| Compound | Space group | System | Theory | Remark | Theoretical VBM–CBM gap [eV] |
|---|---|---|---|---|---|
| Ag4SiGeSe2Te4 | Cm | - | TASK | - | 0.67 |
| NiCu5 | C2/m | (100) surface, 7.5 Å film | GGA-PBEsol | - | 0.00 |
| (110)-oriented cubic MgFeRhPt surface | F-43m, #216 | 8.6 Å slab | HISS | - | 0.00 |
| ZrTiSn | P4/nmm | - | HSE12 | - | 0.00 |
| orthorhombic ordered Cs2AuAs0.5P0.5 | Amm2, #38 | - | DFT-LDA | - | 0.55 |
| triclinic ordered Cu2HgSiS2Te0.5Se1.5 | P1, #1 | - | HSE | - | 1.08 |
| (101)-oriented tetragonal LaSc5Rh4 surface | P4/mmm, #123 | 12.6 Å slab | GGA-PBEsol | - | 0.00 |
| FeRh2Al8 | - | (001)-oriented film, ca. 11 Å thick, in the ordered crystal's own setting, outermost Al sites occupied by In | HISS | - | 0.00 |
| (100)-oriented tetragonal SnGe2 surface | I-4m2, #119 | 4.2 Å layer with hydrogen surface passivation | GGA-PBEsol | - | 1.07 |
| (001)-oriented monoclinic AgAs2 surface | P2_1/c, #14 | 11.6 Å slab | r²SCAN+D3(BJ) | doubtful: the gap is so narrow that the bands may be crossed or inverted | 0.04 |
| (100)-oriented monoclinic Na4GaI5 surface | C2/m, #12 | 6.6 Å slab | HISS | - | 3.51 |
| (100)-oriented tetragonal ordered GaP0.8Sb0.2 surface | I-4, #82 | 4.4 Å slab | GGA-PBEsol | - | 0.00 |
| orthorhombic Sc2SiSe | Cmcm, #63 | - | r²SCAN | - | 0.00 |
| VS2N3Cl2 | P-1 | - | r²SCAN | - | 0.81 |
| (101)-oriented tetragonal RbSrCl2Br surface | P4/mbm, #127 | 7.0 Å slab | GW (G₀W₀@r²SCAN) | doubtful: the cells may differ in a second way, such as a distortion that only some of them made, so their differences needn't come from the stated change | 7.62 |
| Na4SiCN4 | C2/m | - | DFT-LDA | - | 1.26 |